Calculated properties

[DFT (r2SCAN)] Cr6WSi (Pm-3): calculated band gap = 0.0 eV